{"formula": "Ag2Y2Te3S", "sg": "Cm, No. 8", "xc": "r2SCAN and r2SCAN+rVV10", "max. EO coefficient rij [pm/V]": 6.22, "max. electro-optic FOM (n³r) [pm/V]": 169, "highest n³r normalized by the relative permittivity in the field direction [pm/V]": 9.49}